- bare C54-TiSi2(001), surface Ti atom (bonded to 10 Si; 2.2 Å below the surface's top heavy atom; one of 4 alike): r²SCAN+rVV10 (remark: the thin slab distorts; the surface is metastable, as it has a lower form) shortest Ti–Si bond 2.54 Å, longest Ti–Si bond length 2.80 Å